Simulation summary

Within HSE, F-decorated O vacancy near the interface of amorphous HfO₂ on amorphous In₃GaZn₂O₈ (distance from interface 2 into the amorphous In₃GaZn₂O₈: 0.5 Å) (remark: one site in one model; the defect moves or rebonds away from this site; a lower structure may be missing; not checked against measurements) is found to have a binding energy of F relative to a free F atom (positive if bound), Fermi level at the VBM of amorphous In₃GaZn₂O₈ of 2.11 eV, a detachment energy of fluorine as a free atom when the Fermi level lies at midgap of amorphous In₃GaZn₂O₈ of 3.24 eV and a fluorine binding energy (positive when bound, relative to the free atom) for EF at the bottom of the conduction band of amorphous In₃GaZn₂O₈ of 4.38 eV.

Within transition-state theory on r²SCAN+rVV10, the reaction O-H* + MoCp2H2 → O-MoH2(C5H5)* + CpH (MoCp2H2 = bis(cyclopentadienyl)dihydridomolybdenum) on amorphous Al₂O₃ surface bearing 7.2 OH groups per nm² (in-plane cell area 1.11 nm², pressure of the gas 10 Pa) (remark: this method missed its lab check on sticking probabilities; one patch of a glass that a learned potential made; the slab has a lower form) is found to have a log10(net TOF / s⁻¹) at 150 °C, without competing reactions of -7.6, a log10(net TOF / s⁻¹) at 250 °C, without competing reactions of -6.3, a log10(net TOF / s⁻¹) at 350 °C, without competing reactions of -5.4 and a log10(net TOF / s⁻¹) at 450 °C, without competing reactions of -4.8.

Within GGA-PBEsol, a periodic (001) heterostructure of rutile-structured TiO₂ and GeO₂ (3 and 3 cation planes in turn, stress-free, space group Amm2, the ideal rutile cell's axes a ≤ b, single domain at 0 K and fixed strain) (remark: the same calculation in r2SCAN+rVV10 missed its lab check; the cell is polar, so this may be a frozen ferroelectric's response; undoped rutile TiO2 comes out much too soft) is found to have a lowest principal static dielectric constant of 26.8, a median eigenvalue of the static permittivity tensor εs of 36.2 and a static dielectric constant κ along the highest-permittivity principal axis of 57.9.

a free-standing (1̄11) slab of monoclinic (P21/c) ZrO₂ with 5 cation layers (44 Å² surface cell, 2 H₂O added to each of the top and bottom faces) was studied in r²SCAN+rVV10 (remark: not checked against measurements), where its formation energy relative to monoclinic P21/c bulk and gas-phase H₂O at 0 K equals 89.6 meV per cation.

Within RPBE//rev-vdW-DF2, SiCl₃I* → SiCl₃* + I* on the Si-terminated TaSi₂(101̄2) surface (remark: the reactant is unbound in this method, so this means little) is found to have a forward activation barrier from the adsorbed reactant of 0.43 eV.

Within HSE, a vacancy of C in C (Fd-3m) (in its lowest form at each charge) is found to have a hydrostatic strain-induced shift in formation energy for charge state q = +1 at ΔV/V = -1.5%, with EF at the valence band maximum of 24 meV, a hydrostatic strain-induced shift in formation energy for charge state q = +1 at ΔV/V = +1.5%, with EF at the valence band maximum of -35 meV, a strain-induced change in formation energy of the defect in charge state +1 with the Fermi level at the valence band maximum, most favourable orientation, (001) biaxial strain of -2% of 28 meV, a strain-induced change in formation energy of the defect in charge state +1 with the Fermi level at the valence band maximum, most favourable orientation, (001) biaxial strain of +2% of 44 meV, a strain-induced shift in formation energy for the lowest-energy defect orientation, uniaxial stress along [110], -1% strain, q = +1, EF = E_VBM of 35 meV and a strain-induced shift in formation energy for the lowest-energy defect orientation, uniaxial stress along [110], +1% strain, q = +1, EF = E_VBM of -19 meV.

Within ωB97M-V//ωB97X-D3(BJ), the gas-phase dissociation SbH(NHMe)2 → SbH(NHMe) + NHMe (remark: not checked against measurements) is found to have an energy required to break the bond at T = 0 K of 2.42 eV.

Within r²SCAN+rVV10 with PBEsol's Born charges and ε∞, rutile-structured TiO₂ with Ti-site Hf substitution (1 in 8 f.u.) (coherent (101) epitaxy on MoO₂, film symmetry P1, undistorted rutile basis, one domain at 0 K with the strain frozen) (remark: this method missed its lab check; for one orientation of the dopants; the cell is polar, so this may be a frozen ferroelectric's response; undoped rutile TiO2 comes out much too soft) is found to have a through-thickness large-signal dielectric constant κ for a ±1 MV/cm field swing of 154, a polarisation response to a 1 MV/cm field normal to the film, in the less polarisable sense of 12.41 μC/cm² and a stored energy density at an out-of-plane field of 1 MV/cm in the stiffer direction of 6.04 J/cm³.

The etch step (*O)3Si(CF3) + HF(g) → (*O)3SiF + CHF3(g) (HF replacing CF3) on α-cristobalite SiO2(101) with 4.9 single silanols per nm² (1.63 nm² cell) was studied in r²SCAN+rVV10 (remark: charges from the smooth valence density), where its QTAIM charge of the reacting Si atom in the transition state equals 3.18 e, its QTAIM charge of the reacting C atom in the transition state equals 1.32 e, its QTAIM charge of the reacting F atom in the transition state equals -0.81 e and its QTAIM charge of the reacting H atom in the transition state equals 0.69 e.

the aqueous equilibrium CH6N⁺ ⇌ CH5N + H⁺ (ligand, in any protonation state: methylamine) was studied in ωB97M-V/C-PCM//B3LYP-D4 with no outer waters and a literature proton hydration energy (remark: the same calculation in ωB97M-V/SMD missed its lab check), where its negative base-10 logarithm of the acid dissociation constant at 25 °C equals 6.7.

A free-standing 1.09 nm diameter [100] nanowire of NiSi (Pnma) (40 atoms/cell, cell formula Ni₂₀Si₂₀) was studied in r²SCAN, where its broken-bond fraction of the ideal bulk-truncated structure (bulk bonds ≤ 2.72 Å) equals 20 % and its share of atoms with fewer nearest neighbours than in the bulk (ideal cut) equals 60 %.

The band of the wag of NH2 bonded to two Si (one mode per cell) at the reacting site after the step N-MoF5* + N2H4 → N-MoF4(NHNH2)* + HF (earlier: MoF6 binds at N-H and loses F as HF; one surface proton had also moved) on β-Si₃N₄(0001) with NH₂ and NH coverages of 6.0 and 6.0 nm⁻² (simulation cell of 1.5 nm²) was studied in rev-vdW-DF2 (remark: not checked against measurements; the product may have lower forms), where its IR band intensity per simulation cell (electric field along the surface normal) equals 8.8 km/mol.